DFT results

With PBEsol, we obtain for Ga2HfIn3Pd6 (space group Cmmm, orthorhombic) a longitudinal wave velocity of the polycrystalline aggregate of 4.174 km s⁻¹, an isotropic aggregate VS of 1.767 km s⁻¹ and a Debye temperature ΘD from the average sound velocity of 234.5 K. With MACE-MPA-0 (machine-learned potential), we obtain for AlZrSr2O6 (space group Fm-3m, cubic) a longitudinal wave velocity of the polycrystalline aggregate of 6.867 km s⁻¹, an isotropic aggregate VS of 3.702 km s⁻¹ and a Debye temperature ΘD from the average sound velocity of 524.6 K. With EAM (force field), we obtain for TaCuCo4 (space group F-43m) a longitudinal wave velocity of the polycrystalline aggregate of 4.875 km s⁻¹, an isotropic aggregate VS of 2.452 km s⁻¹ and a Debye temperature ΘD from the average sound velocity of 353.9 K. With PET-OMat-S+D3(BJ) (machine-learned potential), we obtain for CsKS (space group F-43m) a longitudinal wave velocity of the polycrystalline aggregate of 2.956 km s⁻¹, an isotropic aggregate VS of 1.366 km s⁻¹ and a Debye temperature ΘD from the average sound velocity of 134.9 K.